Computed values

Q: What does optB86b-vdW on r2SCAN geometries give for Os diffusion by exchange with a vacancy in MoP (space group No. 187) (on the P sublattice, in a pair with one P vacancy) (remark: not checked against measurements; an upper bound; activation energies built on it missed their lab check)?
A: The migration energy in the (001) plane is 2.29 eV, the upper bound on the 3D migration barrier is 3.51 eV and the peak energy of the highest impurity–vacancy exchange step, measured from the most strongly bound impurity–vacancy pair is 1.87 eV.

Task: estimate the r²SCAN result for near-interface O vacancy in Al2SiO5/GaN(0001) (0.8 Å into amorphous Al2SiO5 from interface 1 (Ga face, (0001), of GaN)) (remark: one site in one model; the same calculation in HSE06 missed its lab check).
Answer: +1/0 CTL relative to the GaN VBM 2.19 eV

Q: What does r2SCAN ΔSCF on r2SCAN+rVV10 geometries give for an F atom (in ClF, which has no bond to the surface; bonded to Cl; accepting an H bond from O) of reacted ClF3 (split into ClF (with no bond to the surface) and 2 × F (on Hf)) on amorphous HfO2 with 6.7 OH per nm² (coverage 0.84 per nm²) (remark: not checked against measurements; one small patch, and a learned potential made the glass; other products may be lower; less sure, as electrons probably drifted into a level that the hole pulls down)?
A: The F 1s BE shift from the 3-atom average of F bonded to Cl in gas-phase ClF3 is -3.55 eV and the final-state part of the F 1s XPS binding-energy shift relative to F bonded to Cl in isolated ClF3, mean over 3 such atoms is -1.73 eV.

Q: What does transition-state theory with Eckart tunneling on PBE0-D3(BJ)//ωB97X-D3(BJ) give for the gas-phase abstraction Ni(dmap)_2 + CH3 → Ni(CH3N(CH3)CH2CH(CH2)O)(dmap) + CH4, dmap = 1-dimethylamino-2-propoxide (dmap: 1-dimethylamino-2-propoxide) (remark: not checked against measurements)?
A: The log10 rate constant (cm3 molecule-1 s-1, 100 °C, high-P limit) is -17.7, the log10 rate constant (cm3 molecule-1 s-1, 200 °C, high-P limit) is -16.9, the log10 rate constant (cm3 molecule-1 s-1, 300 °C, high-P limit) is -16.3 and the log10 rate constant (cm3 molecule-1 s-1, 400 °C, high-P limit) is -15.8.

Q: What does r2SCAN+rVV10 give for polar orthorhombic (Pca21) ZrO2 with Sn on 6.25% of the cation sites ((111) film, biaxial strain ε = +2%, one Zr30Sn2O64 quasirandom cell, lowest-lying unconstrained +P to −P path found, 32 f.u.) (remark: the saddle is unconfirmed)?
A: The transition-state cell volume normalized per cation site is 34.50 Å^3 and the calculated Eg (at the transition state) is 4.5 eV.

Task: estimate the optB88-vdW//rev-vdW-DF2 result for Si2H6/Si-terminated CoSi2(111) with an Cl precoverage of 9.0 nm⁻² (in-plane cell area 1.12 nm²) (remark: the same calculation in rev-vdW-DF2 missed its lab check on clean surfaces; the surface itself rearranges; may include a further rebuilding of the surface).
Answer: adsorption energy (negative values indicate binding) -0.37 eV and change in adsorption energy relative to the clean surface (positive = weaker binding) 0.06 eV

Task: estimate the RPBE//r2SCAN+rVV10 result for the reaction GeCl3* + H* → GeCl2* + HCl(g) (elimination from an adsorbed fragment; the group's Cl leaves with the other site's H) at neighbouring atoms of two dimers in one row (Ge-GeCl3 and Ge-H) on otherwise H-terminated Si(001)-(2×1) (in-plane supercell area of 2.36 nm²) (remark: not checked against measurements; the path ends above the lowest product, and the step's own rise may be far lower; the path's product lies well above the lowest).
Answer: overall Ea (max. rise from any state to a later state, incl. desorption) 1.93 eV

Q: What does ωB97M-V/SMD//B3LYP-D4 give for the aqueous cleavage of the Si-P bond of SiF3-PH2 (a cluster model of phosphorus-doped silicon) by F⁻ (3 further explicit waters, etchant at 1 mol/L, associative path) (remark: this method missed its lab check)?
A: The ΔG‡ at 25 °C (maximum rise in G from the reactants or any prior minimum) is 59.2 kJ mol⁻¹ and the log10 of the per-bond transition state theory rate in s⁻¹ at 25 °C in 1 M etchant is 2.4.